According to transition-state theory on optB88-vdW//r2SCAN+rVV10 (no better than guessing on published processes), the initial uptake of bis(ethylcyclopentadienyl)ruthenium after the inhibitor acetylacetone (enol) (100 Pa; a full layer wherever it stays) on bare Co(0001) versus methylated amorphous SiO₂ (a model of SiOCH), with 2.8 Si-CH₃ and 1.4 OH per nm² (precursor at 10 Pa) (remark: r2SCAN+rVV10 missed its lab check on sticking probabilities; first steps on ideal surfaces, not a film's selectivity; one patch of a glass that a learned potential made; the slab may have a lower form; this approach missed its lab check on selectivity; uptake on Co(0001) may be too high; uptake on SiOCH may be too high) has a base-10 logarithm of the uptake rate on Co(0001) relative to SiOCH at 250 °C of -7.8 and a base-10 logarithm of the uptake rate on Co(0001) relative to SiOCH at 350 °C of -7.3.